Computed values

r2SCAN+rVV10 gives IGZO glass (Zn:In:Ga = 65:30:5) (remark: a learned potential made the glass) a harmonic heat capacity (500 K) of 0.501 J/(g K) and a harmonic heat capacity (600 K) of 0.514 J/(g K).